CuAgCd<sub>10</sub> in P4/mmm, #123, superlattice with 2/2 periodicity by DFT (r2SCAN) -> density 8.847 g/cm³, mean distance to the nearest neighbour 2.981 Å, lattice constant a 3.103 Å, lattice constant c 50.51 Å, mean distance from Ag to its 12 nearest neighbours 3.010 Å, mean distance from Cu to its 12 nearest neighbours 2.871 Å
NbSeS in P3m1, #156, superlattice with 3/3 periodicity by r²SCAN+D3(BJ) -> density 5.370 g/cm³, mean distance to the nearest neighbour 2.527 Å, lattice constant a 3.419 Å, lattice constant c 18.69 Å, mean distance from S to its 3 nearest neighbours 2.478 Å, mean distance from Se to its 3 nearest neighbours 2.591 Å
Cr2Co2SiGe in P-6m2, 1 + 1 superlattice by DFT (PBEsol) -> density 7.799 g/cm³, mean distance to the nearest neighbour 2.351 Å, lattice constant a 4.002 Å, lattice constant c 4.951 Å, mean distance from Ge to its 11 nearest neighbours 2.516 Å, mean distance from Si to its 11 nearest neighbours 2.505 Å
Ni3Pt in I4/mmm by DFT (PBEsol) -> density 13.24 g/cm³, mean distance to the nearest neighbour 2.543 Å, lattice constant a 3.600 Å, lattice constant c 7.185 Å, mean distance from Ni to its 12 nearest neighbours 2.544 Å
B2 TaW by DFT (r2SCAN) -> density 17.96 g/cm³, mean distance to the nearest neighbour 2.798 Å, lattice constant a 3.231 Å, mean distance from Ta to its 8 nearest neighbours 2.798 Å
Sc3TiPt2 in P4/mmm by DFT (PBEsol) -> density 8.784 g/cm³, mean distance to the nearest neighbour 2.835 Å, lattice constant a 3.295 Å, lattice constant c 9.976 Å, mean distance from Pt to its 13 nearest neighbours 2.981 Å
Pb<sub>3</sub>NBi in P6<sub>3</sub>/mmc, #194 by DFT (r2SCAN) -> density 10.66 g/cm³, mean distance to the nearest neighbour 2.693 Å, lattice constant a 6.987 Å, lattice constant c 6.222 Å, mean distance from Pb to its 2 nearest neighbours 2.493 Å
NbWC<sub>2</sub> in Pmm2, #25, superlattice with 1/1 periodicity by DFT (r2SCAN) -> density 11.35 g/cm³, mean distance to the nearest neighbour 2.211 Å, lattice constant a 2.853 Å, lattice constant b 2.979 Å, lattice constant c 5.177 Å, mean distance from W to its 6 nearest neighbours 2.210 Å
Ta3FeNi in Cmmm, 1 + 1 superlattice by DFT (PBEsol) -> density 14.69 g/cm³, mean distance to the nearest neighbour 2.629 Å, lattice constant a 4.415 Å, lattice constant b 15.13 Å, lattice constant c 4.451 Å, mean distance from Ni to its 9 nearest neighbours 2.599 Å
MgHfZrIn in Pmma, #51, superlattice with 1/1 periodicity by DFT (r2SCAN) -> density 7.879 g/cm³, mean distance to the nearest neighbour 3.078 Å, lattice constant a 6.217 Å, lattice constant b 4.481 Å, lattice constant c 6.185 Å, mean distance from Zr to its 12 nearest neighbours 3.128 Å
W<sub>2</sub>C<sub>3</sub> in Cmcm, #63 by DFT (r2SCAN) -> density 13.95 g/cm³, mean distance to the nearest neighbour 1.871 Å, lattice constant a 2.827 Å, lattice constant b 17.54 Å, lattice constant c 3.876 Å, mean distance from C to its 2 nearest neighbours 1.904 Å
TiNi<sub>2</sub>SiGe in P4/mmm, #123, superlattice with 2/2 periodicity by DFT (r2SCAN) -> density 6.641 g/cm³, mean distance to the nearest neighbour 2.364 Å, lattice constant a 3.632 Å, lattice constant c 10.08 Å, mean distance from Si to its 5 nearest neighbours 2.236 Å, mean distance from Ge to its 5 nearest neighbours 2.325 Å
Sr<sub>3</sub>Pb<sub>3</sub>Sn<sub>2</sub>O<sub>2</sub> in R-3m, #166, superlattice with 1/1 periodicity by DFT (r2SCAN) -> density 7.239 g/cm³, mean distance to the nearest neighbour 2.739 Å, lattice constant a 7.238 Å, lattice constant c 17.50 Å, mean distance from Sr to its 2 nearest neighbours 2.453 Å, mean distance from Pb to its 2 nearest neighbours 2.651 Å
CsRbCu<sub>2</sub>SSe in Amm2, #38, superlattice with 1/1 periodicity by hybrid DFT (HSE06) -> density 3.664 g/cm³, mean distance to the nearest neighbour 2.624 Å, lattice constant a 5.182 Å, lattice constant b 5.302 Å, lattice constant c 15.06 Å, mean distance from Cs to its 9 nearest neighbours 3.720 Å
Zr<sub>8</sub>MnNi in C2/m, #12, superlattice with 2/2 periodicity by DFT (r2SCAN) -> density 6.808 g/cm³, mean distance to the nearest neighbour 2.729 Å, lattice constant a 11.09 Å, lattice constant b 3.249 Å, lattice constant c 22.85 Å, β of the conventional cell 90.57 °
ordered Mg<sub>0.5</sub>Zn<sub>0.5</sub>S in P3m1, #156, superlattice with 2/2 periodicity by hybrid DFT (HSE06) -> density 2.995 g/cm³, mean distance to the nearest neighbour 2.382 Å, lattice constant a 3.922 Å, lattice constant c 12.80 Å, mean distance from Zn to its 4 nearest neighbours 2.376 Å, mean distance from Mg to its 4 nearest neighbours 2.427 Å